DFT results

Compound & Space group & Theory & Temperature coefficient of resistivity at room temperature [% per K] & Electrical resistivity at 77 K [μΩ·cm] & Electrical resistivity ρ at room temperature of a 8 nm wire oriented along the most favourable of the three axes [μΩ·cm] & Current-weighted electron mean free path at room temperature [nm] & Drude momentum relaxation time at room temperature [fs] & κ$_{e}$ (Wiedemann–Franz, 300 K) [W m-1 K-1] \\
\hline
Ga$_{3}$AgSc$_{4}$ & #123 & DFT-r2SCAN & 0.35 & 9.2 & 68 & 4.6 & 12 & 15 \\